Calculated properties

With HSE06 on r²SCAN geometries, we obtain for a Ga atom (with a share of the trapped electrons; neighbours O at 1.87, 1.89 and 1.93 Å; nearest metal In at 2.69 Å; 1.6 Å from the defect) at an O vacancy (charge 0; the missing O was bonded to 1 In and 2 Ga; nearest metals Ga at 1.6 Å, In at 1.7 Å, Ga at 2.8 Å, Ga at 3.2 Å and Ga at 3.6 Å) in non-crystalline In–Ga–Zn oxide with [In]:[Ga]:[Zn] = 2:3:1 (remark: such values missed their lab check; a learned potential made the glass; includes a lasting rearrangement of the glass) a quadrupole coupling C_Q of ⁷¹Ga of -13.6 MHz and a field-gradient asymmetry η of 0.43.
Calculations on a Ga atom (bonded to 4 O; 3.15 Å from the defect) at an O vacancy with two H 3.9 and 4.1 Å away (charge 0; as two H on metals; the missing O was bonded to 3 Ga; the metals nearest to the vacant site are Ga at 2.1 Å, Ga at 2.1 Å, Ga at 2.8 Å, Ga at 2.9 Å and Ga at 2.9 Å) in amorphous InGaO_x (In/Ga = 1/5) with HSE06 on r²SCAN geometries (remark: such values missed their lab check; a learned potential made the glass; includes a lasting rearrangement of the glass) yield a quadrupole coupling C_Q of ⁷¹Ga of -17.6 MHz.
Calculations on a Ga atom (bonded to 5 O; 3.96 Å from the defect) at interstitial H (charge +1; as a hydroxyl; nearest metals Zn at 2.3 Å, Ga at 2.4 Å, Zn at 2.5 Å, Ga at 2.7 Å and Ga at 3.2 Å) in amorphous GaZnO_x (Ga/Zn = 2/1) with LAK on r²SCAN geometries (remark: such values missed their lab check; a learned potential made the glass; includes a lasting rearrangement of the glass) yield a quadrupole coupling C_Q of ⁷¹Ga of 10.8 MHz.
With HSE06 on r²SCAN geometries, we obtain for a Ga atom (with a share of the trapped electrons; neighbours O at 1.87, 1.91 and 1.93 Å; nearest metal Ga at 2.49 Å; 2.54 Å from the defect) at interstitial H (charge -1; as a hydroxyl; nearest metals Ga at 2.5 Å, Zn at 2.6 Å, Zn at 2.8 Å, Zn at 2.8 Å and Ga at 3.1 Å) in amorphous GaZnO_x (Ga/Zn = 1/1) (remark: such values missed their lab check; a learned potential made the glass; metals trap two of the electrons; includes a lasting rearrangement of the glass) a quadrupole coupling C_Q of ⁷¹Ga of -20.0 MHz and a field-gradient asymmetry η of 0.58.